CsIBr in C2/m, C2/m order with 100% unlike pairs; HSE06; ΔE relative to the Cm ordered structure (100% unlike pairs): -16.80 meV per atom